compound	case	functional	remark	pre-reaction co-adsorption energy of both molecules, negative for binding [eV]	net reaction energy including product desorption, from separated reactants to separated products [eV]	best-site reaction energy including product desorption, from separated reactants to separated products (best of the sites found) [eV]	ΔE_rxn from the separated reactants to the adsorbed products, prior to desorption [eV]	E_des (both gaseous products together) [eV]
α-cristobalite SiO2(101) with 4.9 single Si-OH groups per nm²	reaction O-SiH(NMe2)2* + H2O + H2O → O-SiH(NMe2)(OH)* + HNMe2 + H2O (co-reactant's ligand exchange; following O-H* + SiH(NMe2)3 → O-SiH(NMe2)2* + HNMe2; the grafted Si is bonded to one O of the surface), lateral cell area of 1.63 nm²	r2SCAN+rVV10	not checked against measurements	-1.37	-0.17	-0.52	-1.18	1.01